| compound | case | functional | remark | s-projected atomic spin population (PAW sphere) [electrons] | p contribution to the atom's net spin in its projector augmented-wave (PAW) sphere [electrons] |
|---|---|---|---|---|---|
| amorphous InGaZnO4 with a low mass density of 5.24 g cm⁻³ | O atom (neighbours Ga at 1.83 Å (which has 4 O), In at 2.18 Å (5 O), In at 2.19 Å (5 O); 2.42 Å from the defect) at interstitial H (charge 0; as H on metal; nearest metals In at 2.3 Å, Ga at 3.1 Å, In at 3.1 Å, Zn at 3.2 Å and In at 3.2 Å) | DFT-r2SCAN | a learned potential made the glass; this form is never the stable one in HSE06 | 0.003 | 0.085 |